{"formula": "TiNiB4", "sg": "P6/mmm", "xc": "r2SCAN", "states at the Fermi level [per eV per atom]": 0.051}
{"formula": "Ta3WRu2", "sg": "Imma, orthorhombic", "xc": "r2SCAN", "states at the Fermi level [per eV per atom]": 0.55}
{"formula": "Sr4PdAu2", "sg": "Cm", "xc": "r2SCAN", "states at the Fermi level [per eV per atom]": 0.56}
{"formula": "Fe4RhPd5", "sg": "C2/m, monoclinic", "xc": "r2SCAN", "states at the Fermi level [per eV per atom]": 0.80}
{"formula": "CaRh6Bi4", "sg": "P-6m2, hexagonal", "xc": "r2SCAN", "states at the Fermi level [per eV per atom]": 0.50}
{"formula": "EuCu4Ga", "sg": "Cmmm, orthorhombic", "xc": "r2SCAN", "states at the Fermi level [per eV per atom]": 0.59}
{"formula": "YRuAl4", "sg": "Pmma, orthorhombic", "xc": "r2SCAN", "states at the Fermi level [per eV per atom]": 0.31}
{"formula": "Ag9Au2Zn", "sg": "P4/mmm, tetragonal", "xc": "r2SCAN", "states at the Fermi level [per eV per atom]": 0.26}
{"formula": "Rb5RuO4", "sg": "P4/nmm, tetragonal", "xc": "r2SCAN+rVV10", "states at the Fermi level [per eV per atom]": 0.57}
{"formula": "CoNi3Si4", "sg": "P21/m", "xc": "r2SCAN", "states at the Fermi level [per eV per atom]": 0.26}
{"formula": "SrYNi2P2", "sg": "P-3m1", "xc": "r2SCAN", "states at the Fermi level [per eV per atom]": 0.29}
{"formula": "Y2PtGa", "sg": "P21/m, monoclinic", "xc": "r2SCAN", "states at the Fermi level [per eV per atom]": 0.70}
{"formula": "YScRuSi2", "sg": "I-4m2, tetragonal", "xc": "r2SCAN", "states at the Fermi level [per eV per atom]": 0.40}
{"formula": "Y3PdZn3Si2", "sg": "P-62m, hexagonal", "xc": "r2SCAN", "states at the Fermi level [per eV per atom]": 0.42}
{"formula": "BaPdZn2Ga", "sg": "P4/mmm, tetragonal", "xc": "r2SCAN", "states at the Fermi level [per eV per atom]": 0.60}
{"formula": "Ta4Nb3Re", "sg": "P4/mmm, tetragonal", "xc": "r2SCAN", "states at the Fermi level [per eV per atom]": 0.98}
{"formula": "RhIr2Pt", "sg": "P4mm, tetragonal", "xc": "r2SCAN", "states at the Fermi level [per eV per atom]": 0.98}
{"formula": "MgZrAu2", "sg": "P4/mmm, tetragonal", "xc": "r2SCAN", "states at the Fermi level [per eV per atom]": 0.48}
{"formula": "ordered Ti3Ga0.5Al0.5", "sg": "P-6m2, hexagonal", "xc": "r2SCAN", "states at the Fermi level [per eV per atom]": 0.38}
{"formula": "VNi15Ge4", "sg": "P4/mmm, tetragonal", "xc": "r2SCAN", "states at the Fermi level [per eV per atom]": 0.26}
{"formula": "Th2PtP2", "sg": "P63/mmc, hexagonal", "xc": "r2SCAN", "states at the Fermi level [per eV per atom]": 0.21}
{"formula": "CaAu3Sn", "sg": "P4/nmm, tetragonal", "xc": "r2SCAN", "states at the Fermi level [per eV per atom]": 0.43}
{"formula": "CeMg2P2", "sg": "P-3m1, trigonal", "xc": "r2SCAN", "states at the Fermi level [per eV per atom]": 0.40}
{"formula": "LaAuZn", "sg": "P63/mmc, hexagonal", "xc": "r2SCAN", "states at the Fermi level [per eV per atom]": 0.63}
{"formula": "Na3CeTh2Te6", "sg": "C2/m, monoclinic", "xc": "r2SCAN+rVV10", "states at the Fermi level [per eV per atom]": 0.71}
{"formula": "Sr2AgZn", "sg": "Fm-3m, cubic", "xc": "r2SCAN", "states at the Fermi level [per eV per atom]": 0.84}
{"formula": "MgCrSn4", "sg": "I4/mcm, tetragonal", "xc": "r2SCAN", "states at the Fermi level [per eV per atom]": 0.51}
{"formula": "Hf2Co", "sg": "Pnma, orthorhombic", "xc": "r2SCAN", "states at the Fermi level [per eV per atom]": 0.73}
{"formula": "BaNiAl6", "sg": "P4/mmm, tetragonal", "xc": "r2SCAN", "states at the Fermi level [per eV per atom]": 0.26}
{"formula": "Hf2ZrNiPd3As4", "sg": "Pm, monoclinic", "xc": "r2SCAN", "states at the Fermi level [per eV per atom]": 0.10}
{"formula": "BaInAl", "sg": "Pnma", "xc": "r2SCAN", "states at the Fermi level [per eV per atom]": 0.14}
{"formula": "BaSrPt", "sg": "C2/m, monoclinic", "xc": "r2SCAN+rVV10", "states at the Fermi level [per eV per atom]": 0.37}